aluminum adatom on the aluminum-terminated (101) face of D0_22-type Al3Hf, lowest-energy termination, no surface reconstruction by PBEsol (remark: not checked against measurements) -> effective formation energy for the stoichiometric composition of the bulk at 300 °C, relative to that bulk 0.88 eV
the gas-phase dissociation C2HF → C2H + F, parent molecule: fluoroacetylene by PBE0-D3(BJ)//ωB97X-D3(BJ) (remark: not checked against measurements) -> BDE(0 K) 5.65 eV
a-InGaZnO4 with 6.9 OH/nm², reaction O-Ta(NtBu)(NEt2)2* + H2O → O-Ta(NtBu)(NEt2)(OH)* + HNEt2 (co-reactant's ligand exchange; following O-H* + Ta(NtBu)(NEt2)3 → O-Ta(NtBu)(NEt2)2* + HNEt2; the grafted Ta is bonded to two O of the surface), slab model with a 1.16 nm² lateral cell by ωB97M-V//r2SCAN+rVV10 (remark: r2SCAN+rVV10 missed its lab check on barriers; a higher saddle may lie on the way; one patch of a glass that a learned potential made; the reference surface relaxed to a lower form) -> energy barrier measured from the adsorbed state 0.88 eV, relative energy of the transition state (zero = separated reactants) -0.04 eV, backward barrier from the adsorbed products 0.81 eV
clean Ru(0001), methoxo(methyl)bis(methylcyclopentadienyl)hafnium adsorbed on a full inhibitor layer of acetylacetone (enol) (bound by Hacac → C5H7O2* + ½ H2; 2.5 per nm²), 1.57 nm² of surface per supercell by optB88-vdW//r2SCAN+rVV10 (remark: not checked against measurements) -> E_ads of the molecule (negative = bound) -1.21 eV